Calculated properties

gas-phase dissociative electron attachment e⁻ + SbH2(OEt) → SbH2⁻ + OEt / ωB97M-V//ωB97X-D3(BJ) (remark: not checked against measurements; a structure keeps a stray imaginary mode) / thermochemical threshold energy at 0 K 1.34 eV
gas-phase dissociative ionization e⁻ + 1-C6H12 → nPr + allyl⁺ + 2 e⁻, parent molecule: 1-hexene, allyl: allyl radical / r2SCAN-D4//ωB97X-D3(BJ) / thermochemical threshold energy at 0 K 10.97 eV
gas-phase dissociative ionization e⁻ + InMe2 → InMe⁺ + CH3 + 2 e⁻ / r2SCAN-D4//ωB97X-D3(BJ) (remark: not checked against measurements) / thermochemical threshold energy at 0 K 8.32 eV
the gas-phase ion-pair formation e⁻ + RhOI2 → RhOI⁺ + I⁻ + e⁻ / CCSD(T)//ωB97X-D3(BJ) (remark: not checked against measurements; some of this molecule's thresholds have a large triples correction; a ground state's spin is unsure) / thermochemical threshold energy at 0 K 8.22 eV
dissociative electron attachment to gas-phase SeO2Br2 yielding SeOBr2⁻ + O / ωB97M-V//ωB97X-D3(BJ) (remark: not checked against measurements) / thermochemical threshold energy at 0 K -0.79 eV
gas-phase dissociative ionization e⁻ + CoMe(CO)4 → CoMe(CO)3⁺ + CO + 2 e⁻ / r2SCAN-D4//ωB97X-D3(BJ) (remark: not checked against measurements; the double hybrid and the other functionals disagree) / thermochemical threshold energy at 0 K 9.34 eV
dissociative attachment process e + CrO2F → O⁻ + CrOF in the gas phase / r2SCAN-D4//ωB97X-D3(BJ) (remark: not checked against measurements) / thermochemical threshold energy at 0 K 3.65 eV
polar dissociation of an isolated SnF3Br molecule to SnF3⁺ and Br⁻ by electron impact / CCSD(T)//ωB97X-D3(BJ) (remark: not checked against measurements) / thermochemical threshold energy at 0 K 9.94 eV